DFT results

With LAK ΔSCF on r2SCAN geometries, we obtain for an O atom (neighbours Zn at 2.00 Å (which has 4 O), In at 2.10 Å (6 O), In at 2.22 Å (6 O), In at 2.22 Å (6 O)) in a-InGaZnO4 obtained at a quenching rate of 270 K ps⁻¹ (defect-free, melt-quenched sample 6) (remark: not checked against measurements; a learned potential made the glass) an O 1s core-level shift (CLS) from the mean O binding energy in the pristine film of -0.36 eV.

With RPBE, we obtain for chlorine displaced off-center from the zirconium lattice site in hexagonal Zr4Al3 in P6/mmm (crystallographic position 2d, occupied by Zr in the ideal crystal) (remark: not checked against measurements) a relative formation energy of Cl (most stable site = 0) under extreme Zr-rich conditions, at which a native defect forms at no energy cost of 2.19 eV, a relative formation energy of Cl (most stable site = 0) under extreme Al-rich conditions, at which a native defect forms at no energy cost of 0.56 eV and a ΔEf relative to the most stable Cl site (midpoint chemical potentials) of 0.80 eV.

Calculations on the complex formed by a N dopant on a Se site and a Se vacancy in 2H-WSe2 in P6_3/mmc (2H polytype, at the measured lattice, charge +1, atom: Se with 3 W at 2.50 to 2.55 Å, 3.2 Å from the defect) with HSE06 ΔSCF on r2SCAN geometries (remark: such values missed their lab check, which had only other elements) yield a ΔBE(Se 3d) vs. defect-free bulk of 0.51 eV.

Calculations on I loss from SiI3N(C(CH3)(NCH(CH3)2))(CH(CH3)2)* to give SiI2N(C(CH3)(NCH(CH3)2))(CH(CH3)2)* and I* on Ni-terminated δ-Ni2Si(100) (cell with b < a < c) with harmonic transition-state theory on rev-vdW-DF2 (remark: this method missed its lab check on barriers; a lower, chelated state may have been missed; further bonds break past the saddle) yield a log10 of the forward rate constant in s⁻¹ at 200 °C of 11.9, a log10 of the forward rate constant in s⁻¹ at 300 °C of 12.0 and a log10 of the forward rate constant in s⁻¹ at 400 °C of 12.1.

Calculations on a Ga atom (bonded to 5 O; 3.86 Å from the defect) at interstitial H (charge -1; as a hydroxyl; nearest metals Ga at 2.3 Å, Zn at 2.4 Å, Ga at 2.5 Å, Ga at 2.6 Å and Ga at 2.7 Å) in amorphous gallium-zinc oxide (5:1 Ga:Zn) with LAK on r2SCAN geometries (remark: such values missed their lab check; a learned potential made the glass; metals trap two of the electrons, and in HSE06 such forms are almost never as stable as charge +1; includes a lasting rearrangement of the glass) yield a C_Q (e²qQ/h) of ⁷¹Ga of 16.3 MHz.

With optB88-vdW//r2SCAN+rVV10, we obtain for the reaction [C4H9S]* + MoCl5 → Cl* + [C4H9S]MoCl4 at a full inhibitor layer of butanethiol (bound by BuSH + OH* → C4H9S* + H2O; 5.6 per nm²) on Cu2O(100) model of the Cu native oxide, with 5.6 bridging OH sites per nm² (simulation cell cross-section 1.43 nm²) (remark: not checked against measurements; a higher saddle may lie on the way; a surface atom is drawn up, over an unknown barrier; from a constrained structure, not a true saddle; includes a rearrangement of the surface; the top may be a constrained point on the way into the layer) a transition-state energy relative to the separated reactants of 2.17 eV.

Calculations on the splitting of adsorbed SiBrN(CH3)2 into adsorbed SiN(CH3)2 and one bromine adatom on the silicon-terminated (210) face of TiSi (axis lengths b < c < a) with rev-vdW-DF2 (remark: this method missed its lab check) yield an Ea from the adsorbed reactant of 0.04 eV.

With HSE06 on r2SCAN+rVV10 geometries, we obtain for a free-standing (112) film of 8 cation layers cut from tetragonal (P42/nmc) ZrO2 (indexed on a 3.6 × 3.6 × 5.2 Å cell, at -3% biaxial strain, bare) (remark: not checked against measurements) a relative energy of the identically strained bulk counterpart (unstrained monoclinic P21/c bulk taken as zero) of 149.9 meV per cation.